Computed values

Q: What does Boltzmann equation in r2SCAN give for scheelite-type SrMoO4 (I41/a)?
A: The off-diagonal share of κ_lat at 300 K with the r2SCAN meta-GGA is 7.00 %, the highest-to-lowest directional ratio of lattice thermal conductivity κl at 300 K obtained by solving the BTE with r2SCAN force constants is 1.17, the lattice thermal conductivity along the least conductive direction at 300 K (BTE, r2SCAN) is 3.32 W m-1 K-1, the average frequency-normalised phonon broadening at 300 K at the r2SCAN level is 2.1 % and the directionally averaged lattice thermal conductivity κL at 300 K from the r2SCAN phonon BTE is 3.70 W m-1 K-1.
As measured, it has a thermal conductivity of 4 W/(m K) (scheelite, single crystal, along a).

Task: estimate the Boltzmann equation in r2SCAN result for Cs2Rb8Cr11Te16 (Cm).
Answer: off-diagonal share of κ_lat at 300 K with the r2SCAN meta-GGA 44 % and average frequency-normalised phonon broadening at 300 K at the r2SCAN level 5.0 %

Task: estimate the Boltzmann equation in r2SCAN result for Rb5AlO4 (Pbca).
Answer: off-diagonal share of κ_lat at 300 K with the r2SCAN meta-GGA 45 % and average frequency-normalised phonon broadening at 300 K at the r2SCAN level 5.0 %